Simulation summary

Within r2SCAN+U, SmMoO4 in C2/c (remark: 4f levels left out) is found to have a calculated E_gap of 2.2 eV.
K2Ni(PO4)(OH) in P21/m was studied in r2SCAN, where its calculated E_gap equals 2.8 eV.
monoclinic KLi2AlF6 in C2/m was studied in r2SCAN, where its calculated E_gap equals 8.0 eV.
BiScSe3 in P2/m was studied in HSE06, where its calculated E_gap equals 1.4 eV.
Within HSE06, orthorhombic TiRhP in Pnma is found to have a calculated E_gap of 0.0 eV.
tetragonal La2SnTe3 in P4_2/nmc was studied in HSE06, where its calculated E_gap equals 0.4 eV.
tetragonal Na4TeO5 in I4 was studied in DD-RSH-CAM with spin-orbit coupling, where its calculated E_gap equals 6.0 eV.
rhombohedral Co3AsO6 in R3 was studied in r2SCAN+U, where its calculated E_gap equals 2.7 eV.
Within HSE06, orthorhombic magnesium hydroxide in Fdd2 is found to have a calculated E_gap of 6.9 eV.
Cu2Mg2Se2S in R-3m was studied in HSEsol, where its calculated E_gap equals 2.0 eV.
(AsCl4)(BCl4) in P-42m (start: r²SCAN) was studied in GW (G0W0@r2SCAN), where its calculated E_gap equals 3.9 eV.
Within HSE06, orthorhombic NaBS2O8 in P222 is found to have a calculated E_gap of 8.0 eV.